First-principles data

PBE+D3(BJ) gives Sb2SeTe2 in R3m a formation energy of -0.16 eV/atom. PET-OMat-S+D3(BJ) (machine-learned potential) gives BiSb3Se2Te4 in Cm a formation energy of -0.22 eV/atom.